Simulation summary

crystal, symmetry, case, method, remark, result
fragmentation of a free LiBr molecule into atomic lithium and the Br⁻ anion upon electron capture, -, -, PBE0-D3(BJ)//ωB97X-D3(BJ), not checked against measurements, minimum energy thermochemically required for the reaction at 0 K 0.80 eV
the reaction IrCl(CO)3* + H* → Ir(CO)3* + HCl* on Al/Ir-terminated IrAl(110), -, -, r2SCAN+rVV10//rev-vdW-DF2, this method puts whole depositions too far uphill, reaction energy with each species adsorbed separately 1.01 eV
amorphous InGaZnO4 of low density (5.24 g/cm³), -, "O atom (bonded to 2 Ga and 1 Zn; 2.82 Å from the defect) at an O vacancy holding one H (charge +1; as H on metal; the missing O was bonded to 2 Ga and 1 Zn; nearest metals Ga at 1.9 Å, Zn at 2.7 Å, Ga at 3.1 Å, Zn at 3.2 Å and Ga at 3.3 Å)", r2SCAN, such values missed their lab check; a learned potential made the glass, ¹⁷O C_Q -4.75 MHz; quadrupolar asymmetry parameter ηQ 0.82
MoSi2, I4/mmm, "Ni migration by the vacancy mechanism, on Si's site, paired with a vacancy of Si, rich limits set by the pure elements or spontaneous vacancies, ignoring other compounds", r2SCAN, this method missed its lab check; may not be converged with the cell's size; diffusion in real samples may be far faster, "activation energy of diffusion with equilibrium vacancies, Mo-rich 2.58 eV; activation energy of diffusion with equilibrium vacancies, Si-rich 3.28 eV"
hydroxylated bixbyite In2O3(111) with 3.4 bridging OH/nm², -, "reaction O-H* + In(acac)3 → O-In(acac)2* + Hacac (first ligand exchange), A = 1.78 nm² per surface cell", r2SCAN+rVV10, -, bond distance of the new In-O bond in the product state 2.00 Å
1L-GeSe in the SnS-type phase, -, "at +2% strain along the armchair axis with the other axis held, uniform polarization reversal at fixed lattice", LDA, not checked against measurements, ferroelectric switching barrier 44.40 meV per 4-atom cell
gaseous Ru(hfac)3, -, hfac: hexafluoroacetylacetonato, PBE0-D3(BJ), -, molecular dipole 0.22 D; HOMO eigenvalue -7.50 eV; calculated ΔE_HOMO-LUMO 3.08 eV; zero-point vibrational energy 537.7 kJ/mol; S°(298 K) 934 J/(mol K); harmonic frequency of the strongest IR band 1245 cm-1
*AlH3 → *AlH2 + *H on theta-CuAl2(001) (Al-terminated), -, -, r2SCAN+rVV10//rev-vdW-DF2, this method puts whole depositions too far uphill, reaction energy with each species adsorbed separately 0.26 eV
Σ43 (335)[1-10] symmetric tilt grain boundary in fluorite NiSi2, -, -, LAK + Landauer transport, the same calculation in r2SCAN missed its lab check on pure metals' clean boundaries, specific resistance 4.25 fΩ m²; R̄ 69.7 %; ballistic Landauer conductance per unit area 0.1640 ×10¹⁵ S/m²
GaAs (F-43m) with Zn on 1.56% of the Ga sites (3.4×10²⁰ cm⁻³), -, "periodic array of neutral dopants, at the undoped r2SCAN lattice, no spin-orbit coupling", r2SCAN, the same calculation in HSE06 missed its lab check, shift of the absorption onset to higher energy on adding as many holes to the rigid bands of the undoped host 0.284 eV; optical effective mass of the undoped host at the same hole concentration in the rigid-band approximation 0.396 m_e; unscreened free-carrier plasma energy from rigid emptying of the undoped host's valence bands to the same hole concentration 1.09 eV
gas-phase reaction AlMe(NMe2)2 → AlMe(NMe2) + NMe2, -, -, PBE0-D3(BJ), -, d(Al-N) to the leaving ligand in the reactant 1.782 Å; total Wiberg-Mayer bond order to the leaving ligand 0.88; relaxed force constant of the dissociating bond 366 N/m; Bader fragment charge of the leaving ligand before dissociation -0.81 e; electronic dissociation energy to unrelaxed fragments 377 kJ/mol
the gas-phase reaction CH2C(NH2)NH2 → CH2CNH + NH3, -, -, r2SCAN-D4//PBE0-D3(BJ), not checked against measurements, reaction enthalpy ΔrH at T = 298 K 95.7 kJ/mol
cubic calcium fluoride, -, "calcium–fluorine divacancy (VCa–VF), charge -1, atom: Ca with 7 F at 2.22 to 2.35 Å, 2.5 Å from the defect", HSE06 ΔSCF on r2SCAN geometries, "such values missed their lab check, which had only other elements", Ca 2p XPS chemical shift relative to the defect-free host -0.45 eV
otherwise H-saturated 4H-SiC(11-20) surface, -, "band of the Si-H stretch of SiH3 bonded to C (mixed with the Si-H stretch of SiH bonded to three C; the lower in wavenumber of 2 such; 2 modes per cell) at the reacting site after the step SiH4(g) → SiH3* + H* (at two bonded surface atoms (bare Si and bare C)), in-plane cell area of 1.1 nm²", PBEsol, the product may have lower forms, mean bond distance of the stretching bonds 1.506 Å
SiClI2* decomposition to SiI2* + Cl* on the Si termination of C49-TiSi2(021) in the a < c < b cell setting, -, -, optB88-vdW//rev-vdW-DF2, "the same calculation in rev-vdW-DF2 missed its lab check; the surface itself rearranges; an adsorbate has partly split; the barrier may be far too high, as the path may not begin at the reactant's lowest pose", energy barrier for the surface reaction from the adsorbed initial state 0.67 eV
gaseous InMe3(PMe3), -, name: trimethyl(trimethylphosphine)indium, r2SCAN-D4//ωB97X-D3(BJ), not checked against measurements; the ion is at best metastable, vertical detachment energy of the anion (weakly bound fragments) 1.21 eV
entrance-channel complex of the gas-phase TiCl4 + SiCl3 → TiCl3 + SiCl4 abstraction, -, 2S+1 = 2, r2SCAN-D4//ωB97X-D3(BJ), not checked against measurements, enthalpy relative to the separated reactants at 298 K -14.1 kJ/mol
"layered hexagonal Al0.67Sc0.33N, held flat, with Hf substituted on 12.5% of cation sites and 4.17% of cation sites left vacant for charge compensation", -, "unstressed, disorder represented by a single Al24Sc16Hf6N48 quasirandom cell", PBEsol, not checked against measurements, a-axis length 3.494 Å; c lattice parameter 4.350 Å
clean (100) surface of TiN, -, "reaction MoCl5 → MoCl4* + Cl* at a full inhibitor layer of pivalic acid (bound by tBuCOOH → C5H9O2* + ½ H2; 3.9 per nm²), less one molecule per cell,, A = 1.78 nm² per cell", r2SCAN+rVV10, -, QTAIM charge of the reacting Ti atom at the transition state 1.91 e; QTAIM charge of the reacting Mo atom at the transition state 1.80 e; QTAIM charge of the reacting Cl atom at the transition state -0.74 e
"hydroxylated monoclinic HfO2(-111), with 2.3 terminal OH and 2.3 bridging OH per nm²", -, "band of the bend of OH bonded to two Hf (the 2nd highest in wavenumber of 3 such; one mode per cell) at the reacting site after the step OH* + EtSH → SEt* + H2O, 1.3 nm² cell", PBEsol, not checked against measurements; the product may have lower forms, infrared band strength per cell for out-of-plane polarisation 15 km/mol
single Co adatom on the Ru_0.75Mn_0.25 top layer of Ru(0001), -, -, transition-state theory on PBEsol, not checked against measurements; the added element's arrangement is assumed, jump rate per path along the easiest diffusion direction at 25 °C 2.4e+06 s⁻¹; jump rate per path along the easiest diffusion direction at 100 °C 4.4e+07 s⁻¹; jump rate per path along the easiest diffusion direction at 250 °C 1.2e+09 s⁻¹; jump rate per path along the easiest diffusion direction at 400 °C 7.3e+09 s⁻¹
aluminum antimonide (AlSb), -, "Al-site Mg (MgAl), charge state -1, free-carrier scattering neglected, defect concentration 1 × 10²⁰ cm⁻³", PBEsol (partly with r2SCAN force constants) + T-matrix and Boltzmann transport, the same calculation in r2SCAN missed its lab check on dopants that give free carriers; the defect's scattering is probably a little low, mean phonon scattering rate at 0.5 THz due solely to defect-induced IFC changes 0.049 ns⁻¹; mean phonon scattering rate at 1 THz due solely to defect-induced IFC changes 1.5 ns⁻¹; mean phonon scattering rate at 1.5 THz due solely to defect-induced IFC changes 67 ns⁻¹; mean phonon scattering rate at 2 THz due solely to defect-induced IFC changes 41 ns⁻¹; mean phonon scattering rate at 3 THz due solely to defect-induced IFC changes 10 ns⁻¹
HCN* → CH* + N* on Ni/Si-terminated NiSi(111), -, -, harmonic transition-state theory on optB88-vdW//rev-vdW-DF2, the same calculation in rev-vdW-DF2 missed its lab check on barriers, log10 of the forward rate coefficient in s⁻¹ at 200 °C -1.1; log10 of the forward rate coefficient in s⁻¹ at 300 °C 1.4; log10 of the forward rate coefficient in s⁻¹ at 400 °C 3.2; base-10 logarithm of the per-site reverse rate constant in s⁻¹ at 300 °C and unit coverages 0.5; log10 of the reactive uptake coefficient per gas-surface collision at T = 300 °C 0.0
wet-etch step in which HCl in water breaks the Si-O bond of the SiO2 cluster model Si(OH)F2-OSiH3, -, "associative route in 1 M pre-associated etchant with 3 extra explicit solvent waters, an alternative to the lowest-lying route located", DLPNO-CCSD(T)/CBS//B3LYP-D4 plus ωB97M-V/SMD solvation, this method missed its lab check, "free energy of activation ΔG_act (25 °C, max. rise from reactants or any prior minimum) 84.5 kJ/mol"